First-principles data

crystal  case  functional  result
first transition state in the aqueous oxidation of the Si-Si bond of Si(SiH3)3-SiH3 (a cluster model of silicon) by peracetic acid with HF  3 further explicit waters, etchant at 1 mol/L, its parts already together, multistep oxidation; at this point: Si-O forms and H transfer  B3LYP-D4/C-PCM  Si–Si(leaving group) distance 2.476 angstrom; imaginary-mode frequency νi (magnitude) 93 1/cm
third transition state in the aqueous cleavage of the Si-Si bond of SiHF-Si on an edge of a ten-atom cage cut from silicon and capped with H, as on a (100) face (a cluster model of silicon) by water (helped by H3PO4)  3 further explicit waters, etchant at 1 mol/L, associative path; at this point: 3 H transfers  B3LYP-D4/C-PCM  Si–Si(leaving group) distance 4.055 angstrom; imaginary-mode frequency νi (magnitude) 734 1/cm
the second intermediate in the aqueous cleavage of the Si-Si bond of Si(SiH3)(OH)2-SiH3 (a cluster model of silicon) by OH⁻  2 further explicit waters, etchant at 1 mol/L, associative path; at this point: with the bond broken and a new group on the center  B3LYP-D4/C-PCM  Si–Si(leaving group) distance 4.269 angstrom
the first transition state in the aqueous oxidation of the Si-Si bond of Si(OH)F-Si on an edge of a ten-atom cage cut from silicon and capped with H, as on a (100) face (a cluster model of silicon) by H2O2 with HCl  3 further explicit waters, etchant at 1 mol/L, its parts already together, multistep oxidation; at this point: Si-O forms and 2 H transfers  B3LYP-D4/C-PCM  Si–Si(leaving group) distance 2.364 angstrom; imaginary-mode frequency νi (magnitude) 419 1/cm; silicon–oxygen separation along the forming bond 1.938 angstrom; angle θ between the incipient bond and the bond to the leaving group (LG) 88 °
first intermediate in the aqueous cleavage of the Si-Si bond of Si(OH)F-Si on an edge of a ten-atom cage cut from silicon and capped with H, as on a (100) face (a cluster model of silicon) by NH2O⁻  3 further explicit waters, etchant at 1 mol/L, associative path; at this point: adduct  B3LYP-D4/C-PCM  Si–Si(leaving group) distance 2.370 angstrom
first intermediate in the aqueous cleavage of the Si-Si bond of Si(OH)3-Si(SiH3)2GeH3 (a cluster model of SiGe) by F⁻  3 further explicit waters, etchant at 1 mol/L, associative path; at this point: adduct  B3LYP-D4/C-PCM  Si–Si(leaving group) distance 2.361 angstrom; internuclear separation R(Si–F) of the new bond 1.776 angstrom; ∠(new ligand–central atom–leaving group) 87 °
second transition state in the aqueous cleavage of the Si-Si bond of SiF3-SiH2CH3 (a cluster model of carbon-doped silicon) by OH⁻  3 further explicit waters, etchant at 1 mol/L, associative path; at this point: Si-Si breaks  B3LYP-D4/C-PCM  Si–Si(leaving group) distance 3.422 angstrom; imaginary-mode frequency νi (magnitude) 106 1/cm
gas-phase oxidative addition of Si2H6 to IrH(CO)3 to form IrH(SiH3)2(CO)3  -  ωB97X-D3(BJ)  cleaved Si-Si bond distance in the product 3.08 angstrom; Mayer bond index of the former Si–Si bond in the product 0.20; Ir-Si bond distance in the product (shorter new bond) 2.42 angstrom; Mayer BO of the shorter new Ir-Si bond in the product 0.68; iridium–silicon separation, longer new bond in the product 2.43 angstrom; longer new Ir-Si bond in the product, Mayer bond order 0.70